Calculations on Br⁺ fragment ion production via e⁻ + AlBrI<sub>2</sub> → AlI<sub>2</sub> + Br⁺ + 2e⁻ in the gas phase with B2GP-PLYP-D3(BJ)//ωB97X-D3(BJ) (remark: not checked against measurements) yield a thermochemical threshold E<sub>th</sub>(0 K) of 15.74 eV.
With B2GP-PLYP-D3(BJ)//ωB97X-D3(BJ), we obtain for the gas-phase dipolar dissociation e⁻ + B(SH) → B⁺ + SH⁻ + e⁻ (remark: not checked against measurements) a thermochemical threshold E<sub>th</sub>(0 K) of 10.28 eV.
Calculations on the gas-phase dissociative electron attachment e⁻ + Te(iPr) → Te + iPr⁻ with r2SCAN-D4//ωB97X-D3(BJ) (remark: not checked against measurements; a structure keeps a stray imaginary mode) yield a thermochemical threshold E<sub>th</sub>(0 K) of 2.33 eV.
Calculations on the gas-phase dissociative ionization e⁻ + Rh(chd) → Rh⁺ + chd + 2 e⁻ (chd: 1,3-cyclohexadiene) with B2GP-PLYP-D3(BJ)//ωB97X-D3(BJ) (remark: not checked against measurements; an atom's spin-orbit lowering may be too small) yield a thermochemical threshold E<sub>th</sub>(0 K) of 9.55 eV.
With ωB97M-V//ωB97X-D3(BJ), we obtain for the gas-phase ion-pair formation e⁻ + Ru(allyl)2(CO) → Ru(allyl)2⁻ + CO⁺ + e⁻ (remark: not checked against measurements) a thermochemical threshold E<sub>th</sub>(0 K) of 14.79 eV.
Calculations on Cl⁺ fragment ion production via e⁻ + RuCl(OH) → Ru(OH) + Cl⁺ + 2e⁻ in the gas phase with ωB97M-V//ωB97X-D3(BJ) (remark: not checked against measurements) yield a thermochemical threshold E<sub>th</sub>(0 K) of 17.11 eV.
Calculations on the gas-phase dissociative electron attachment e⁻ + SeH(tBu) → SeH⁻ + tBu with B2GP-PLYP-D3(BJ)//ωB97X-D3(BJ) (remark: not checked against measurements) yield a thermochemical threshold E<sub>th</sub>(0 K) of 0.43 eV.
Calculations on the gas-phase dissociative electron attachment e⁻ + AlMe(NH2)2 → Al(NH2)2⁻ + CH3 with r2SCAN-D4//ωB97X-D3(BJ) (remark: not checked against measurements) yield a thermochemical threshold E<sub>th</sub>(0 K) of 2.47 eV.